DFT results

Task: estimate the DFT (r2SCAN) result for Er₆Sc₂As₇ [Fm-3m, cubic].
Answer: heat of formation -1.58 eV/atom

Task: estimate the DFT (r2SCAN) result for Cs2Ni3Se4 [Fmmm].
Answer: atomic volume 27.2 A^3/atom

Q: What does DFT (r2SCAN) give for CaNiF₆ [R-3m, rhombohedral]?
A: The atomic volume is 11.2 A^3/atom.

Q: What does r²SCAN+U give for Pr4Mn3GeO12 [P-1]?
A: The D_calc is 6.79 g/cm³ and the energy above the convex hull of competing phases is -2 meV/atom.

Q: What does r²SCAN+U give for CaCo₂O₄ [Cmcm, orthorhombic]?
A: The heat of formation is -1.77 eV/atom.

Task: estimate the DFT (r2SCAN) result for Ca₂Hf₅O₁₂ [P-1, triclinic].
Answer: D_calc 8.16 g/cm³, energy above the convex hull of competing phases 36 meV/atom and atomization energy per atom 7.38 eV/atom

Task: estimate the DFT (PBE) result for Ir₄Cu₂B₃ [Amm2, orthorhombic].
Answer: shear modulus 97 GPa and tensile modulus 256 GPa

Task: estimate the r²SCAN+rVV10 result for NaZn4Sb3 [P-6m2].
Answer: heat of formation -0.15 eV/atom

Task: estimate the DFT (PBE) result for LuMgRhSn [F-43m].
Answer: atomic volume 19.1 A^3/atom

Q: What does hybrid DFT (HSE06) give for TlTi2F7 [Cmmm]?
A: The calculated Eg is 3.16 eV.

Task: estimate the DFT (r2SCAN) result for K₈GdBi [P4/nmm, tetragonal].
Answer: heat of formation -0.19 eV/atom

Task: estimate the DFT (r2SCAN) result for NaMn₃O₆ [P1, triclinic].
Answer: atomic volume 11.0 A^3/atom

Q: What does DFT (r2SCAN) give for UMo2Ir17 [R-3m]?
A: The atomic volume is 14.7 A^3/atom.

Task: estimate the DFT (r2SCAN) result for WOsB₄ [P-6m2, hexagonal].
Answer: D_calc 12.50 g/cm³, atomization energy per atom 7.11 eV/atom and DOS at EF 0.29 per eV per atom

Q: What does hybrid DFT (HSE06) give for BaNi2GaGe [Pnma]?
A: The calculated Eg is 0.00 eV.

Task: estimate the DFT (r2SCAN) result for U₅Si₃O [P6₃/mcm, hexagonal].
Answer: heat of formation -0.85 eV/atom